First-principles data

Task: estimate the HSE06, as a correction to r²SCAN+rVV10 result for the Al5As3S3 (010) surface [Cm].
Answer: HSE06 ionisation potential (IP) 6.30 eV and hybrid-functional (HSE06) electron affinity at the most stable facet 3.97 eV

Q: What does HSE06, as a correction to r²SCAN+rVV10 give for the SiTe (010) surface [Cmc21]?
A: The HSE06 ionisation potential (IP) is 4.90 eV and the depth of the HSE06 conduction band minimum below the vacuum level is 3.90 eV.

Q: What does HSE06, as a correction to r²SCAN+rVV10 give for the Cd5OS4 (312) surface [I-4]?
A: The HSE06 ionisation potential (IP) is 6.62 eV and the hybrid-functional (HSE06) electron affinity at the most stable facet is 4.83 eV.

Task: estimate the HSE06, as a correction to r²SCAN+rVV10 result for the CrFeTeO6 (110) surface [P42nm].
Answer: HSE06 ionisation potential (IP) 7.99 eV and hybrid-functional (HSE06) electron affinity at the most stable facet 5.18 eV

Q: What does HSE06, as a correction to r²SCAN+rVV10 give for the AlSmCaO4 (110) surface [I4mm] (remark: 4f levels left out)?
A: The HSE06 ionisation potential (IP) is 7.21 eV and the hybrid-functional (HSE06) electron affinity at the most stable facet is 2.39 eV.

Task: estimate the HSE06, as a correction to r²SCAN+rVV10 result for the (100) surface of CuAu-ordered GaAlAs2 [P-4m2] (against: water).
Answer: HSE06 ionisation potential (IP) 5.54 eV and depth of the HSE06 conduction band minimum below the vacuum level 3.67 eV

Q: What does HSE06, as a correction to r²SCAN+rVV10 give for the (010) surface of AgMgGaTe3 [Cm]?
A: The HSE06 ionisation potential (IP) is 5.19 eV and the depth of the HSE06 conduction band minimum below the vacuum level is 4.05 eV.

Q: What does HSE06, as a correction to r²SCAN+rVV10 give for the ZnCd2O3 (100) surface [Imm2]?
A: The HSE06 ionisation potential (IP) is 6.48 eV and the hybrid-functional (HSE06) electron affinity at the most stable facet is 5.19 eV.